| Compound | Space group | System | Method | Remark | Highest optical phonon frequency at Γ [1/cm] |
|---|---|---|---|---|---|
| Cd₄SSe₂Te | P4̄m2 | P = 2 GPa | Stillinger-Weber (force field) | without LO-TO splitting | 375 |